First-principles data

| compound | space group | case | functional | remark | isotropic ⁷³Ge hyperfine constant [MHz] | ⁷³Ge dipolar hyperfine constant T (A∥ = a$_{iso}$ + 2T) [MHz] |
|---|---|---|---|---|---|---|
| zinc-blende SiGe | - | Fe on the Si site (Fe$_\text{Si}$), an ordered alloy, charge -1, spin 5/2, about Td symmetry, nucleus: Ge with 4 Si at 2.39 to 2.40 Å, 6.06 Å from the atom with the most spin, mean of 12 alike | HSE06 | the ground state is unsure; the isotropic part lacks core polarization | -1.24 | -0.20 |
| diamond-cubic Ge | Fd-3m | C on Ge's site next to interstitial H, at the measured lattice, charge 0, spin 1/2, about C3v symmetry, nucleus: Ge with 1 H at 2.17 Å and 3 Ge at 2.41 to 2.42 Å, with the most spin | HSE06 | the isotropic part lacks core polarization | -68.6 | -27.5 |
| rutile GeO$_{2}$ | - | N–N defect pair (N$_\text{O}$–N$_\text{O}$), charge -1, spin 1/2, about C1 symmetry, nucleus: Ge with 2 N at 1.83 to 1.91 Å and 4 O at 1.89 to 2.00 Å, 1.91 Å from the atom with the most spin | r2SCAN on HSE06 geometries | the isotropic part lacks core polarization | 15.9 | 0.49 |